Computed values

When bis(cyclopentadienyl)dimethylhafnium adsorbed on a full inhibitor layer of ethanol (bound by EtOH → C2H5O* + ½ H2; 6.7 per nm²) on bare W(110) (1.48 nm² cell, gas at 10 Pa) is calculated with transition-state theory on rev-vdW-DF2//r2SCAN+rVV10 (remark: not checked against measurements; with estimated vibrations), the log10 of the equilibrium fractional coverage by the intact molecule, ignoring reactions (250 °C) is -9.6.